Calculations on HfMnSi in Pnma with PBE yield a magnetic moment of 0.49 μB/atom. With PBEsol, we obtain for Sn2Sb2Se5 in Cm ((001) in-plane biaxial strain of +0.8%) a theoretical band gap of 0.00 eV.